Calculated properties

KFrAt2 (No. 166) | r²SCAN+rVV10 | ΔE_f: -1.5 eV per atom
La6Ge2PN (No. 14) | r²SCAN+rVV10 | ΔE_f: -1.1 eV per atom
AlSrSi2 (No. 164) | r2SCAN meta-GGA | ΔE_f: -0.4 eV per atom
Y3Cr2N6 (C2/m) | r2SCAN meta-GGA | ΔE_f: -1.2 eV per atom
Sr4LaZn5 (P4/mmm) | r2SCAN meta-GGA | ΔE_f: -0.2 eV per atom
Ba6Sr2Ni (Fm-3m) | r2SCAN meta-GGA | ΔE_f: 0.0 eV per atom
C17H15NS (P21) | r²SCAN+rVV10 | ΔE_f: 0.0 eV per atom
MnOF (P41212) | r²SCAN+U | ΔE_f: -2.4 eV per atom
LaAgTe2 (P-421m) | r²SCAN+rVV10 | ΔE_f: -1.1 eV per atom
Ir2Sr3Ge2 (No. 57) | r2SCAN meta-GGA | ΔE_f: -0.6 eV per atom
IrTa3N (No. 63) | r2SCAN meta-GGA | ΔE_f: -0.8 eV per atom
CaSbO2I (No. 63) | r2SCAN meta-GGA | ΔE_f: -2.0 eV per atom